According to hybrid DFT (HSE06), a substitutional lithium impurity at the aluminum site (LiAl) in AlN (charge +1, spin 3/2, about C3v symmetry, nucleus: N with 3 Al at 1.89 to 1.92 Å and 1 Li at 2.09 Å, with the most spin, mean of 3 alike) has a ¹⁴N A-tensor eigenvalue of smallest magnitude of -4.98 MHz, a ¹⁴N A-tensor eigenvalue of intermediate magnitude of -5.06 MHz, a ¹⁴N hyperfine A-tensor eigenvalue with the largest absolute value of 28.6 MHz and a part of the ¹⁴N hyperfine constant a_iso due to core-electron spin polarization of -11.2 MHz.